KCuF2 (R-3m)
functional: PBEsol
volume: 20.2 Å³/atom

KGaSi (P63/mmc)
functional: PBEsol
remark: without LO-TO splitting
highest zone-center phonon frequency: 378 cm-1

BeCd3Se4 (P-43m)
functional: PET-OMAD-S+D3(BJ) (machine-learned potential)
volume: 24.0 Å³/atom

BaK2SnS2Se2 (C2)
functional: PBEsol
lowest optical phonon at the zone centre (negative if imaginary): -34.59 cm⁻¹

antiperovskite Sr3PbO (Pm-3m), -1% biaxial strain in the (110) plane
functional: PET-OMAD-S (machine-learned potential)
remark: without LO-TO splitting
highest zone-center phonon frequency: 258 cm-1

NbSi (P213)
functional: LDA
density of states within about 0.2 eV of the Fermi level: 0.531 states/eV per atom

orthorhombic potassium cyanide (Pmmn)
functional: HSE06+BSE
binding energy of the lowest direct exciton: 3.351 eV
energy of the lowest bright exciton: 3.843 eV
refractive index at 589 nm with excitons: 1.550
experiment: KCN (Fm-3m): refractive index = 1.41 (single crystal, at 589 nm, 298 K)

manganese metagermanate (MnGeO3) (Pmma)
functional: rVV10
remark: not the ground state
formation energy: -1.60 eV/atom

CaMg2Cu3 (P4/mmm)
functional: HSE06
formation energy: -0.04 eV/atom

InGa4P5 (R3m), +2% uniaxial strain along [0001]
functional: SG4
theoretical smallest direct gap: 1.012 eV

K6O2S (P-31m), P = 6 GPa
functional: SG4
theoretical band gap: 1.72 eV

SnSi7 (R3)
functional: vdW-DF2
volume: 21.7 Å³/atom

Sc2VZn (P4/mmm)
functional: LDA
remark: not the ground state; doubtful
density of states within about 0.2 eV of the Fermi level: 1.284 states/eV per atom
mean Fermi velocity: 2.153 10⁵ m/s

SrCuO2 (P4/mmm), on the lattice of CaCuO2
functional: PBEsol+DMFT
largest lasting moment of a d shell in the paramagnet: 0.176 μB
largest instantaneous moment of a d shell: 0.761 μB
mass enhancement of the quasiparticles: 1.699

SnHf2SiO8 (C2/m)
functional: HSE06
theoretical smallest direct gap: 3.745 eV
hole mass (harmonic mean over directions): 1.865 m_e

Mg3Y2Mn (P4/mmm)
functional: optB88-vdW
remark: doubtful: it includes the strain energy of another functional's geometry
formation energy: 0.09 eV/atom

hexagonal vanadium disilicide
functional: LDA
remark: doubtful: it includes the strain energy of another functional's geometry
formation energy: -0.57 eV/atom
experiment: formation enthalpy = -0.422 eV/atom (298 K, Knudsen effusion mass spectrometry)

TaNbAu8 (Cmmm)
functional: SOGGA
density of states within about 0.2 eV of the Fermi level: 0.445 states/eV per atom

Fe2Rh6Al3Ga (I4mm)
functional: PBEsol
volume: 13.1 Å³/atom

ScGeSe3 (Cmc21), +1% (010) biaxial strain
functional: r2SCAN
density of states within about 0.2 eV of the Fermi level: 0.239 states/eV per atom

Ti2IrAl2 (P-1)
functional: SevenNet-l3i5 (machine-learned potential)
remark: doubtful: it relaxed to a cell whose proportions differ from the given one's by over 8%
volume: 15.1 Å³/atom

TiGeO4 (I-4m2)
functional: PBEsol
lattice constant a: 3.701 Å
lattice constant c: 9.687 Å
density: 4.617 g/cm³
mean distance to the nearest neighbour: 1.902 Å
shortest distance from Ti to its first shell of neighbours: 1.923 Å
longest distance from Ti to its first shell of neighbours: 2.005 Å

FeGa2Te4 (P-42m), ε_[001] = -3.6%, uniaxial
functional: PBEsol+DMFT
remark: not the ground state
largest lasting moment of a d shell in the paramagnet: 3.016 μB
largest instantaneous moment of a d shell: 3.105 μB

TaVSn (Imma), on the lattice of TaVAl
functional: PBEsol
density of states within about 0.2 eV of the Fermi level: 0.737 states/eV per atom
Drude plasma energy (mean over directions): 3.085 eV
resistivity times mean free path, ρλ (mean over directions): 15.14 10⁻¹⁶ Ω m²

ZrRhPdAl (F-43m)
functional: HSE03
theoretical band gap: 0.00 eV

Ba2GaO3Cl (P4/nmm)
functional: PBEsol
volume: 17.3 Å³/atom

Mo2H (I41/amd), keeping the V2H lattice
functional: r2SCAN
density of states within about 0.4 eV of the Fermi level: 0.637 states/eV per atom

AuCoS2 (R-3m)
functional: WC
theoretical band gap: 0.18 eV

WTa2Mo3 (Cmm2)
functional: r2SCAN
phonon-limited resistivity at 300 K: 7.2 μΩ cm

InBiSe2 (R3m)
functional: PBEsol
volume: 28.2 Å³/atom

Al2SSe2 (Cc), -2% (010) biaxial strain
functional: DD-r2SCANH
theoretical smallest direct gap: 4.500 eV

Cd3Pt6CoNi2 (C2/m)
functional: GAM
formation energy: -0.10 eV/atom